Computed values

the aqueous cleavage of the Si-Br bond of Si(SiH3)3-Br (a cluster model of silicon after a halogen's etch) by water, 2 further explicit waters, in pure water, associative path; PBE0-D3(BJ)/SMD//B3LYP-D4 (remark: this method missed its lab check; no saddle was found, so a constrained structure stands in for it); ΔG of TS1 for Si-O bond formation at 25 °C with respect to the separate reactants 26.9 kJ mol⁻¹
reaction of H3O⁺(aq) with the low-k SiOCH model cluster Si(CH3)(OH)2-OSiH3 that hydrolyzes the Si–O bond, 1 M etchant, 4 more waters treated explicitly, associative channel; PBE0-D3(BJ)/SMD//B3LYP-D4 (remark: this method missed its lab check; in ωB97M-V/SMD it lies below a neighboring minimum, so is no barrier from that side; probably too high, as the hydronium must stay beside the bond); Gibbs free energy of the first transition state (Si-O bond formation and 2 H transfers) relative to the separated reactants at 25 °C 77.2 kJ mol⁻¹
the aqueous cleavage of the Ge-N bond of GeF3-NHGe(OH)3 (a cluster model of the oxidised surface of a nitride of Ge) by acid hydrolysis with H3O⁺, 3 further explicit waters, etchant at 1 mol/L, associative path; PBE0-D3(BJ)/SMD//B3LYP-D4 (remark: this method missed its lab check; in ωB97M-V/SMD it lies below a neighboring minimum, so is no barrier from that side; probably too high, as the hydronium must stay beside the bond); ΔG of TS1 for Ge-O bond formation at 25 °C with respect to the separate reactants 26.9 kJ mol⁻¹; free energy of the third activated complex (H transfer) relative to the sum of the individual reactant free energies at 25 °C -4.6 kJ mol⁻¹
aqueous oxidation of the Si-Si bond of SiH(OH)-SiH2 in the ring SiH(OH)(SiH2)3 (a cluster model of amorphous silicon) by H2O2, 3 additional explicit water molecules, 1 M etchant, stepwise oxidation; LC-ωPBE-D3(BJ)/SMD//B3LYP-D4 (remark: this method missed its lab check; in ωB97M-V/SMD it lies below a neighboring minimum, so is no barrier from that side); relative Gibbs energy of TS1 (Si-O bond forming and H transfer, 25 °C, separated reactants taken as zero) 61.0 kJ mol⁻¹
the aqueous cleavage of the Si-O bond of Si(OH)F2-OSiH3 (a cluster model of SiO2) by H3PO4, 1 further explicit water, etchant at 1 mol/L, associative path; ωB97M-V/SMD//B3LYP-D4 (remark: this method missed its lab check; in ωB97M-V/SMD it lies below a neighboring minimum, so is no barrier from that side); ΔG of TS1 for Si-O bond formation at 25 °C with respect to the separate reactants 26.9 kJ mol⁻¹; Gibbs free energy change from the isolated reactants to the second transition state (hydrogen transfer) at 25 °C 50.2 kJ mol⁻¹
the aqueous cleavage of the Hf-O bond of HfF3-OHf(OH)3 (a cluster model of HfO2) by H3PO4, 3 further explicit waters, etchant at 1 mol/L, a path on which the metal first binds the new group; ωB97M-V/SMD//B3LYP-D4 (remark: this method missed its lab check; in ωB97M-V/SMD it lies below a neighboring minimum, so is no barrier from that side; includes the metal's uptake of water; the metal may hold too few waters; forms with a further bridge, which can be much lower, were left out); ΔG of TS1 for Hf-O bond formation at 25 °C with respect to the separate reactants -114.3 kJ mol⁻¹
the aqueous oxidation of the Si-Si bond of SiHF2-SiH3 (a cluster model of silicon) by H2O2 with HF, 3 further explicit waters, etchant at 1 mol/L, its parts already together, multistep oxidation; ωB97M-V/SMD//B3LYP-D4 (remark: this method missed its lab check; in ωB97M-V/SMD it lies below a neighboring minimum, so is no barrier from that side); relative Gibbs energy of TS1 (Si-O bond forming and H transfer, 25 °C, separated reactants taken as zero) 35.7 kJ mol⁻¹
the aqueous oxidation of the Si-Si bond of Si(SiH3)F2-SiH3 (a cluster model of silicon) by H2O2, 2 further explicit waters, etchant at 1 mol/L, multistep oxidation; DLPNO-CCSD(T)/CBS//B3LYP-D4 plus ωB97M-V/SMD solvation (remark: this method missed its lab check; in ωB97M-V/SMD it lies below a neighboring minimum, so is no barrier from that side); relative Gibbs energy of TS1 (Si-O bond forming and H transfer, 25 °C, separated reactants taken as zero) 50.6 kJ mol⁻¹
aqueous-phase scission of the silicon–oxygen bond in SiH2(GeH3)-OH (a molecular model for SiGe) by the F⁻ ion, 1 M etchant, 3 more waters treated explicitly, associative channel; ωB97M-V/SMD//B3LYP-D4 (remark: this method missed its lab check; no saddle was found, so a constrained structure stands in for it); ΔG of TS1 for Si-F bond formation at 25 °C with respect to the separate reactants 48.4 kJ mol⁻¹; G_rel of transition state 2 (H transfer and Si–O bond rupture, 25 °C, zero at the isolated reactants) 82.8 kJ mol⁻¹
the aqueous oxidation of the Si-Si bond of SiH(SiH3)F-SiH3 (a cluster model of silicon) by H2O2 with NH3, 3 further explicit waters, etchant at 1 mol/L, its parts already together, multistep oxidation; ωB97M-V/C-PCM//B3LYP-D4 (remark: this method missed its lab check; no saddle was found, so a constrained structure stands in for it); relative Gibbs energy of TS1 (Si-O bond forming and H transfer, 25 °C, separated reactants taken as zero) 38.0 kJ mol⁻¹
the aqueous cleavage of the Si-N bond of SiF3-NHSi(NH2)3 (a cluster model of silicon nitride) by water, 3 further explicit waters, in pure water, associative path; r²SCAN-D4/SMD//B3LYP-D4 (remark: this method missed its lab check; the vibrations don't confirm a saddle); ΔG of TS1 for Si-O bond formation at 25 °C with respect to the separate reactants 18.0 kJ mol⁻¹
the aqueous oxidation of the Si-Si bond of SiH2-SiH2 in the ring SiH2(SiH2)4 (a cluster model of amorphous silicon) by H2O2, 3 further explicit waters, etchant at 1 mol/L, multistep oxidation; r²SCAN-D4/SMD//B3LYP-D4 (remark: this method missed its lab check; in ωB97M-V/SMD it lies below a neighboring minimum, so is no barrier from that side); Gibbs free energy of the first transition state (Si-O bond formation and 2 H transfers) relative to the separated reactants at 25 °C 79.8 kJ mol⁻¹